Calculated properties

r2SCAN predicts that cubic KCaIrH₆ (F-43m) has a crystal density of 4.33 g/cm^3, an energy relative to competing phases of -14 meV/atom and an E_coh of 3.28 eV/atom.
PBEsol predicts that tetragonal BaCd₂GeSi (I4mm) has a resistivity ρ at 300 K of 35 μΩ-cm.
r2SCAN, of the electrons alone, at long wavelengths gives triclinic Na₃B₇O₁₂ (P-1) an optical index n of 1.525 and a linear birefringence of 0.037.
r2SCAN predicts that K2BaMo2O8 (R-3m) has a crystal density of 4.00 g/cm^3, an energy relative to competing phases of -5 meV/atom and an E_coh of 5.41 eV/atom.
r2SCAN predicts that monoclinic CoPS (P2/m) has a formation enthalpy of -0.5 eV/atom.
PBEsol predicts that hexagonal PbZr₃Se₄ (P-6m2) has a net magnetic moment μ of 0.0 μB per atom.
the Bethe-Salpeter equation for an X-ray absorption spectrum (on r2SCAN's bands) gives γ-LiAlSiO₄ a BSE absorption cross-section at the first Li K-edge peak of 6.800 Mb.
r2SCAN+U gives rhombohedral MgMn₂F₆ (R-3) a calculated E_g^dir of 3.89 eV.
r2SCAN+rVV10, from the optical spectrum gives CaAu2 (Imma) a Drude plasma energy ħω_p of 5.37 eV.
HSE06 predicts that orthorhombic GeH₂ (Cmcm) has a calculated E_g^dir of 3.27 eV.
r2SCAN gives KLaF4 (P4/mmm) an atomic volume of 17 Å^3/atom.
linear response in PBEsol gives rhombohedral Li₂AgB₂ (R-3m) an EPC constant λ of 0.42.
HSE06 gives Fe3V3AsSe3 (R3m) a calculated band gap of 0.0 eV.
r2SCAN gives tetragonal CaPd₂Zn₂ (I4/mmm) an atomic volume of 18 Å^3/atom.
r2SCAN gives hexagonal LaRh₃Be₂ (P6/mmm) a formation enthalpy of -0.7 eV/atom.
r2SCAN gives MoAl3B8 (R-3m) a crystal density of 4.22 g/cm^3, an energy relative to competing phases of 34 meV/atom and an electronic DOS g(E_F) of 0.20 per eV per atom.